Task: estimate the HSE06-D3(BJ)//r²SCAN+rVV10 with a ωB97M-V cluster correction result for the reaction O-H* + ZrBr4 → O-ZrBr3* + HBr (first ligand exchange) on α-cristobalite SiO2(101) with 4.9 single silanols per nm² (1.63 nm² cell) (remark: not checked against measurements).
Answer: adsorption energy before reaction (negative if bound) -1.34 eV, reaction energy (from the separated reactants to the separated products) -0.73 eV, reaction energy (from the separated reactants to the adsorbed products, before desorption) -0.90 eV and desorption energy of the gaseous product 0.17 eV

Q: What does PBEsol ΔSCF on r²SCAN+rVV10 geometries give for a C atom (in CH3O3S, which has no bond to the surface; bonded to 3 H and S) of reacted MeSO3H (split into CH3O3S (with no bond to the surface) and H (on N)) on amorphous Si2N2O slab with 1.7 NH2/nm², 3.4 OH/nm² and 3.4 NH/nm² on its surface (θ = 0.85 nm⁻²) (remark: not checked against measurements; one small patch, and a learned potential made the glass; the surface is metastable, as it has a lower form; other products may be lower)?
A: The core-level C 1s binding-energy shift (relative to C bonded to 3 H and S in gaseous MeSO3H) is -2.00 eV.

Task: estimate the binary-encounter-Bethe (BEB) theory on G0W0 levels//ωB97X-D3(BJ) result for gaseous ZnEt(OH) (name: ethyl(hydroxo)zinc) (remark: this method missed its lab check).
Answer: peak total electron-impact ionization cross section 11.0 Å²

Q: What does DD-r²SCAN give for a divacancy (V2) (V_C–V_C) in cubic diamond (carbon) (net magnetization 0 μB (q = +2), 1 μB (q = +1)) (remark: such values missed their lab check)?
A: The emission width at 0 K (electron capture at charge +2) is 0.22 eV.

Q: What does DFT-r2SCAN give for La replacing Os at the I2 fault, (0001) plane, in Os (osmium) (P6_3/mmc) (remark: this method missed its lab check)?
A: The change in the fault energy per 1% of sites (estimated for a dilute random solution) is -91.5 mJ/m².

Q: What does HSE06 ΔSCF give for an N atom (bonded to 3 Ga at 1.86 to 2.02 Å and 1 Al at 1.91 Å; 3.2 Å from the defect's centre; 1.7 Å into the Al0.25Ga0.75N from the interface at the N face (000-1) of GaN) at an N vacancy (charge +3; 1.6 Å into the Al0.25Ga0.75N from the interface at the N face (000-1) of GaN) in a stack of coherently strained Al0.25Ga0.75N on GaN(0001) (remark: atoms' shifts narrowly missed their lab check; one small model of the interface; the alloy is an ordered stand-in; includes this model's interface dipole)?
A: The core-level N 1s binding-energy shift (relative to the mean line inside the GaN without the defect) is 1.20 eV.

Q: What does DFT-r2SCAN give for an O atom (bonded to 2 Ga and 2 Zn; 3.90 Å from the defect) at interstitial H (charge +1; as a hydroxyl; nearest metals Zn at 2.5 Å, Ga at 2.5 Å, Zn at 2.5 Å, Zn at 2.6 Å and Zn at 2.7 Å) in amorphous oxide of Ga and Zn in the atomic ratio 1:5 (remark: not checked against measurements; a learned potential made the glass; without the cell's charged background, about 0.2 eV higher per unit of positive charge; with the core hole its sign may differ)?
A: The initial-state O 1s binding-energy shift (relative to its element's mean in the defect-free film) is 0.94 eV and the initial-state O 1s binding-energy shift (relative to the same atom without the defect) is 0.03 eV.

Task: estimate the r²SCAN+rVV10 result for the reaction PH3(g) → PH2* + H* (dissociative adsorption; PH2 goes to the Si atom and H to the Ge atom) at the two atoms of one dimer (bare Si and bare Ge) on clean Si0.5Ge0.5(001)-(2×1) at the in-plane lattice constant of Si (−2.0% strain) (2.36 nm² surface cell) (remark: not checked against measurements; one random arrangement of the alloy).
Answer: adsorption energy before reaction (negative if bound) -1.27 eV and reaction energy (from the separated reactants to the product) -1.85 eV

Q: What does PBEsol ΔSCF on r²SCAN+rVV10 geometries give for a Si atom (bonded to 2 N and 2 C) of intact adsorbed SiMe2(NMe2)2 on (111)-oriented bixbyite In2O3 with a bare surface (θ = 0.56 nm⁻²) (remark: not checked against measurements)?
A: The core-level Si 2p3/2 binding-energy shift (relative to Si bonded to 2 N and 2 C in gaseous SiMe2(NMe2)2) is 1.08 eV.

Q: What does HSE06 on r²SCAN geometries give for an O atom (bonded to 2 In and 1 Ga; 2.87 Å from the defect) (the higher in coupling of 2 such) at interstitial H (charge -1; as H on metal; nearest metals Ga at 1.6 Å, In at 2.1 Å, In at 2.6 Å, In at 3.2 Å and In at 3.5 Å) in amorphous oxide of In and Ga in the atomic ratio 2:1 (remark: such values missed their lab check; a learned potential made the glass; usually not the lowest form at this charge)?
A: The quadrupole coupling C_Q of ¹⁷O is 5.46 MHz.

Task: estimate the HSE06 at r²SCAN's lattice result for the Si–Be complex (Si_Ga–Be_Ga) in GaAs (gallium arsenide) (charge 0, Cs symmetry, local vibrational mode: the 2nd highest of 6).
Answer: harmonic wavenumber (64-site cell, one k-point) 484 cm-1

Q: What does r²SCAN+rVV10//rev-vdW-DF2 give for the surface reaction Rh(acac)(CO)2* → Rh(CH3C(O)CHC(CH2)O)(CO)2* + H* on the Rh(211) surface carrying 11.2 preadsorbed B per square nanometre (1.78 nm² cell, acac: acetylacetonate) (remark: the same calculation in rev-vdW-DF2 missed its lab check on clean surfaces' barriers; the slab's lower magnetic state isn't used; it binds differently on the clean surface)?
A: The energy of the transition state less that on the clean surface, both relative to the gas is 0.88 eV.